Formula; Space group; Case; Theory; Remark; Rigid ΔW_sep per Mo atom (doped minus pure crystal) [eV]; σ_max of the rigid traction–separation curve [GPa]; Peak traction change Δσ_max/σ_max,0 relative to the pure crystal [%]
Cu; #225; brittle cleavage along a (100) sheet of Mo solutes occupying Cu lattice sites, 1 Mo per 4 primitive in-plane unit cells (planar density 3.92 × 10¹⁴ cm⁻²), electrically neutral cell, fracture plane between layers initially 1.79 Å apart; r2SCAN; not checked against measurements; 0.44; 25.0; 6.3